Q: What does HSE06 give for the Mg-S pair ($\mathrm{Mg_{C}}$–$\mathrm{S_{C}}$) in cubic diamond (carbon) (lowest-energy structure taken separately for each charge)?
A: The defect relaxation volume in charge state +1 at E$_F$ = E$_{VBM}$ is 15.2 Å^3, the relaxation volume for q = +1, E$_F$ at the CBM is 16.1 Å^3, the rate of change of the formation energy with equibiaxial tensile strain in (001), charge +1, Fermi level at the top of the valence band is -787 meV/%, the strain sensitivity of the defect formation energy under [110] uniaxial tensile stress, signed minimum over orientations (q = +1, Fermi level at VBM) is -531 meV/% and the strain coefficient of the formation energy (tension positive) for uniaxial loading along [110] with free lateral relaxation, most positive over orientations, charge +1, Fermi level at E$_V$ is -248 meV/%.

Task: estimate the PBEsol result for an In-vacancy complex ($\mathrm{In_{Ta}}$–$\mathrm{Vac_{Ta}}$) in body-centered cubic tantalum metal (ground-state configuration along the migration path) (remark: a rival form or path lies close; this method missed its lab check).
Answer: trace of the relaxation volume tensor -5.1 Å^3

Q: What does DD-r2SCAN give for an Ir interstitial in zinc blende gallium(III) arsenide (lowest-energy structure taken separately for each charge)?
A: The relaxation volume in charge state 0 is 18.6 Å^3, the min. slope of formation energy vs. (001) biaxial tensile strain across orientational variants of the defect, charge 0 is -118 meV/%, the (dE_f/dε_∥)_max over orientations, (001) biaxial strain, tension positive, q = 0 is -88 meV/%, the dE_f/dε for uniaxial stress ∥ [110] (ε > 0 in tension, q = 0, min. over orientations) is -74 meV/% and the highest slope of formation energy vs. tensile strain among defect orientations, uniaxial stress along [110], charge 0 is -22 meV/%.

Q: What does DD-r2SCAN give for the Al-vacancy pair ($\mathrm{Al_{Zn}}$–$\mathrm{Vac_{S}}$) in cubic zinc sulphide (lowest-energy structure taken separately for each charge) (remark: not checked against measurements)?
A: The defect relaxation volume in charge state -1 at E$_F$ = E$_{VBM}$ is -18.1 Å^3, the relaxation volume for q = -1, E$_F$ at the CBM is -28.0 Å^3, the minimum dE_f/dε over defect orientations for biaxial tensile strain in the (001) plane, q = -1, E$_F$ at the VBM is 18 meV/%, the biaxial strain coefficient of the defect formation energy ((001) plane, tensile positive), highest value over all orientations, charge state -1, Fermi energy at the valence-band edge is 181 meV/%, the strain sensitivity of the defect formation energy under [110] uniaxial tensile stress, signed minimum over orientations (q = -1, Fermi level at VBM) is -15 meV/% and the strain coefficient of the formation energy (tension positive) for uniaxial loading along [110] with free lateral relaxation, most positive over orientations, charge -1, Fermi level at E$_V$ is 97 meV/%.

Task: estimate the r2SCAN result for Al replacing Si adjacent to vanadium replacing Si in 4H-silicon carbide (lowest-energy structure taken separately for each charge) (remark: not checked against measurements).
Answer: defect relaxation volume in charge state -1 at E$_F$ = E$_{VBM}$ 7.5 Å^3, relaxation volume for q = -1, E$_F$ at the CBM 7.1 Å^3, rate of change of the formation energy with equibiaxial tensile strain in (001), charge -1, Fermi level at the top of the valence band -197 meV/%, strain sensitivity of the defect formation energy under [100] uniaxial tensile stress, signed minimum over orientations (q = -1, Fermi level at VBM) -83 meV/% and strain coefficient of the formation energy (tension positive) for uniaxial loading along [100] with free lateral relaxation, most positive over orientations, charge -1, Fermi level at E$_V$ -69 meV/%

Task: estimate the r2SCAN result for the Ge-Si pair ($\mathrm{Ge_{Al}}$–$\mathrm{Si_{Al}}$) in corundum (aluminum oxide) (lowest-energy structure taken separately for each charge) (remark: the pair may not be bound; not checked against measurements).
Answer: defect relaxation volume in charge state +2 at E$_F$ = E$_{VBM}$ 0.2 Å^3, relaxation volume for q = +2, E$_F$ at the CBM 16.1 Å^3, rate of change of the formation energy with equibiaxial tensile strain in (001), charge +2, Fermi level at the top of the valence band 164 meV/%, strain sensitivity of the defect formation energy under [100] uniaxial tensile stress, signed minimum over orientations (q = +2, Fermi level at VBM) 58 meV/% and strain coefficient of the formation energy (tension positive) for uniaxial loading along [100] with free lateral relaxation, most positive over orientations, charge +2, Fermi level at E$_V$ 58 meV/%

Q: What does r2SCAN give for one O atom captured by the Ti monovacancy in RuTi (#221) (O coordinated by 1 Ru and 4 Ti, one Ru atom displaced from its own site onto the Ti sublattice) (remark: rough, from a coarse k-mesh)?
A: The trace of the relaxation volume tensor is -2.8 Å^3.

Q: What does r2SCAN give for the Zn-Zn pair ($\mathrm{Zn_{In}}$–$\mathrm{Zn_{In}}$) in bixbyite indium(III) oxide (lowest-energy structure taken separately for each charge) (remark: the pair may not be bound; not checked against measurements)?
A: The defect relaxation volume in charge state -2 at E$_F$ = E$_{VBM}$ is -6.5 Å^3, the relaxation volume for q = -2, E$_F$ at the CBM is -17.3 Å^3, the minimum dE_f/dε over defect orientations for biaxial tensile strain in the (001) plane, q = -2, E$_F$ at the VBM is 65 meV/%, the biaxial strain coefficient of the defect formation energy ((001) plane, tensile positive), highest value over all orientations, charge state -2, Fermi energy at the valence-band edge is 71 meV/%, the strain sensitivity of the defect formation energy under [110] uniaxial tensile stress, signed minimum over orientations (q = -2, Fermi level at VBM) is 12 meV/% and the strain coefficient of the formation energy (tension positive) for uniaxial loading along [110] with free lateral relaxation, most positive over orientations, charge -2, Fermi level at E$_V$ is 32 meV/%.